compound & case & functional & remark & result \\
\hline
low-density a-InGaZnO4 (ρ = 5.24 g/cm³) & O atom (bonded to 3 In and 1 Ga; to 2 In and 1 Ga without the defect; 2.66 Å from the defect) at an O vacancy holding two H (charge +2; as one H on metal and a hydroxyl; the missing O was bonded to 2 In and 1 Ga; nearest metals Ga at 1.8 Å, In at 2.3 Å, In at 2.4 Å, Ga at 3.2 Å and In at 3.4 Å) & DFT (r2SCAN) & such values missed their lab check; a learned potential made the glass; the sign means little, as η is near 1 & ¹⁷O quadrupolar coupling constant C_Q 2.73 MHz; EFG asymmetry parameter η 0.95 \\
amorphous oxide of In and Ga in the atomic ratio 1:1 & O atom (bonded to 2 In and 1 Ga; 3.17 Å from the defect) at an O vacancy holding one H (charge +1; as H on metal; the missing O was bonded to 1 In and 2 Ga; nearest metals Ga at 1.8 Å, In at 2.0 Å, Ga at 2.7 Å, Ga at 3.0 Å and In at 3.2 Å) & HSE06 on r2SCAN geometries & such values missed their lab check; a learned potential made the glass; the sign means little, as η is near 1 & ¹⁷O quadrupolar coupling constant C_Q 4.47 MHz \\
amorphous In-Ga-Zn-O (In:Ga:Zn = 2:1:2) & O atom (bonded to 1 In, 1 Ga and 1 Zn; 1.82 Å from the defect) at an O vacancy holding two H (charge +2; as one H on metal and a hydroxyl; the missing O was bonded to 1 In, 1 Ga and 2 Zn; nearest metals Zn at 1.8 Å, Zn at 2.0 Å, Ga at 2.2 Å, In at 2.9 Å and Zn at 3.3 Å) & LAK on r2SCAN geometries & such values missed their lab check; a learned potential made the glass & ¹⁷O quadrupolar coupling constant C_Q 3.45 MHz \\
amorphous In-Ga-Zn-O (In:Ga:Zn = 4:2:3) & O atom (bonded to 1 In, 1 Ga and 1 Zn; 2.71 Å from the defect) at interstitial H (charge -1; as a hydroxyl; nearest metals Zn at 2.3 Å, Zn at 2.3 Å, Zn at 2.5 Å, In at 2.7 Å and In at 3.1 Å) & LAK on r2SCAN geometries & such values missed their lab check; a learned potential made the glass; it may ionize in a larger cell; metals trap two of the electrons, and in HSE06 such forms are almost never as stable as charge +1 & ¹⁷O quadrupolar coupling constant C_Q 4.34 MHz \\
amorphous oxide of In and Zn in the atomic ratio 1:5 & O atom (bonded to 4 Zn; 3.28 Å from the defect) at an O vacancy holding one H (charge +1; as H on metal; the missing O was bonded to 1 In and 4 Zn; nearest metals Zn at 1.8 Å, Zn at 2.2 Å, In at 2.2 Å, Zn at 2.6 Å and Zn at 2.7 Å) & DFT (r2SCAN) & such values missed their lab check; a learned potential made the glass & ¹⁷O quadrupolar coupling constant C_Q -2.45 MHz; EFG asymmetry parameter η 0.48 \\
amorphous In-Ga-Zn-O (In:Ga:Zn = 5:1:3) & O atom (bonded to 1 In and 3 Zn; 3.68 Å from the defect) at an O vacancy (charge +2; the missing O was bonded to 1 Ga and 2 Zn; nearest metals Zn at 2.4 Å, Ga at 2.5 Å, Zn at 2.7 Å, Zn at 3.0 Å and Zn at 3.4 Å) & HSE06 on r2SCAN geometries & such values missed their lab check; a learned potential made the glass; includes a lasting rearrangement of the glass & ¹⁷O quadrupolar coupling constant C_Q 4.21 MHz \\
amorphous In-Ga-Zn-O (In:Ga:Zn = 4:1:1) & O atom (bonded to 2 In and 1 Zn; 3.97 Å from the defect) at interstitial H (charge -1; as a hydroxyl; nearest metals In at 2.5 Å, Zn at 2.6 Å, In at 2.7 Å, In at 2.7 Å and In at 3.0 Å) & LAK on r2SCAN geometries & such values missed their lab check; a learned potential made the glass; it may ionize in a larger cell; metals trap two of the electrons, and in HSE06 such forms are almost never as stable as charge +1 & ¹⁷O quadrupolar coupling constant C_Q 4.62 MHz \\
amorphous In-Ga-Zn-O (In:Ga:Zn = 2:2:1) & O atom (of a hydroxyl; neighbours Ga at 1.89 Å (which has 4 O), Zn at 2.15 Å (5 O); H at 0.967 Å; 0.97 Å from the defect) at interstitial H (charge +1; as a hydroxyl; nearest metals Ga at 2.3 Å, Zn at 2.6 Å, Ga at 2.9 Å, In at 3.1 Å and Ga at 3.2 Å) & DFT (r2SCAN) & such values missed their lab check; a learned potential made the glass; includes a lasting rearrangement of the glass & ¹⁷O quadrupolar coupling constant C_Q 7.32 MHz; EFG asymmetry parameter η 0.80 \\
amorphous In-Ga oxide (In:Ga = 3:1) & O atom (bonded to 3 In and 1 Ga at 1.92 to 2.39 Å), defect-free, quenched sample 1 & HSE06 on r2SCAN geometries & such values missed their lab check; a learned potential made the glass & ¹⁷O quadrupolar coupling constant C_Q 4.47 MHz \\
amorphous In-Ga-Zn-O (In:Ga:Zn = 1:3:2) & O atom (bonded to 2 In and 2 Ga; 3.92 Å from the defect) at an O vacancy (charge 0; the missing O was bonded to 1 In, 1 Ga and 1 Zn; nearest metals Zn at 1.5 Å, Ga at 1.6 Å, In at 2.5 Å, Ga at 3.1 Å and Ga at 3.1 Å) & DFT (r2SCAN) & such values missed their lab check; a learned potential made the glass; the sign means little, as η is near 1 & ¹⁷O quadrupolar coupling constant C_Q 3.41 MHz; EFG asymmetry parameter η 0.94 \\